Calculated properties

## Mg3SeS2 in Immm, Mg vacancy, site 2a at 0 0 0
r2SCAN with HSE06 band edges results
remark: further charges may be stable
double acceptor level (−/2−) above E_v: 0.90 eV
double acceptor level (−/2−) below E_c: 2.32 eV